{"formula": "InGaZnO₄ in the amorphous state", "case": "O atom (bonded to 1 In and 2 Ga; 2.77 Å from the defect) at interstitial H (charge +1; as a hydroxyl; nearest metals Ga at 2.4 Å, In at 2.5 Å, In at 2.7 Å, In at 2.9 Å and In at 3.0 Å)", "xc": "LAK on r2SCAN geometries", "remark": "such values missed their lab check; a learned potential made the glass", "¹⁷O quadrupolar coupling constant C_Q [MHz]": 5.00}